First-principles data

## 3C-SiC:NV⁻ at an applied strain of (+2, +2, −2)%
r2SCAN with broken-symmetry determinants results
energy of the spin-zero state above the triplet: 0.14 eV